DFT results

interstitial H near the a-La$_{2}$O$_{3}$/a-SiO$_{2}$ interface, distance to interface 1 = 3.1 Å, in a-La$_{2}$O$_{3}$, local coordination 1 La + 1 O at q = +1, 3 La at q = -1
functional: HSE06 hybrid DFT
remark: one site in one model; a metastable level; the H stays a proton, with its electrons on the stack's own atoms; this method missed its lab check
(0/-1) charge transition level above the a-SiO$_{2}$ VBM: 4.72 eV
trap level (0/-1) below E$_{C}$ of a-SiO$_{2}$: 2.75 eV

nitrogen interstitial close to the SiO$_{2}$/Si$_{3}$N$_{4}$ interface, in a-Si$_{3}$N$_{4}$, 3.1 Å from interface 1, nearest neighbours 1 N + 2 Si (q = +1) and 3 Si (q = -3)
functional: HSE06 hybrid DFT
remark: one site in one model; a metastable level; this method missed its lab check
(-2/-3) charge transition level above the a-SiO$_{2}$ VBM: 5.52 eV
trap level (-2/-3) below E$_{C}$ of a-SiO$_{2}$: 1.96 eV

N_Si in the vicinity of the SiO$_{2}$/Si(001) interface, 1.5 Å into the Si from interface 2, at a site bonded to 2 O + 2 Si
functional: HSE06 hybrid DFT
remark: one site in one model; one charge is only metastable; a nearby site is lower; a lower state of another sort isn't counted; includes a wider rearrangement of the stack; its rebonding leaves an atom further out short of a bond; this method missed its lab check
(-1/-3) charge transition level above the a-SiO$_{2}$ VBM: 6.62 eV
trap level (-1/-3) below E$_{C}$ of a-SiO$_{2}$: 0.86 eV

O interstitial near where SiO$_{2}$ meets the (1$\bar{1}$00) face of GaN, 0.7 Å deep in a-SiO$_{2}$ from interface 1, coordination 2 Ga + 1 Si (q = +2), 1 Ga + 1 Si (q = -2)
functional: HSE06 hybrid DFT
remark: one site in one model; a metastable level; this method missed its lab check
(-1/-2) charge transition level above the a-SiO$_{2}$ VBM: 3.97 eV
trap level (-1/-2) below E$_{C}$ of a-SiO$_{2}$: 3.50 eV

interstitial oxygen near the 4H-SiC(1$\bar{1}$00)/SiO$_{2}$ interface, 1.8 Å into 4H-SiC from interface 2, configuration with 1 C + 1 Si neighbours in the +2 state and 3 Si neighbours in the -2 state
functional: HSE06 hybrid DFT
remark: one site in one model; one charge is only metastable; includes a wider rearrangement of the stack; the defect moves or rebonds away from this site; this method missed its lab check
(+1/0) charge transition level above the a-SiO$_{2}$ VBM: 1.99 eV
trap level (+1/0) below E$_{C}$ of a-SiO$_{2}$: 5.48 eV
trap energy E$_{T}$ − E$_{V}$ for the 0/-1 transition, with E$_{V}$ of 4H-SiC: 5.12 eV
0/-1 charge-transition level with respect to the 4H-SiC CBM, positive below it: -1.98 eV
(0/-1) charge transition level above the a-SiO$_{2}$ VBM: 7.61 eV
trap level (0/-1) below E$_{C}$ of a-SiO$_{2}$: -0.14 eV